Computed values

Ag5RhCo6Al4 (space group Fmm2); HSE06 (remark: doubtful: it includes the strain energy of another functional's geometry); Rh3Co3Al2–Ag3Co3Al2 mixing energy (Pm endmembers as reference): 24.45 meV atom⁻¹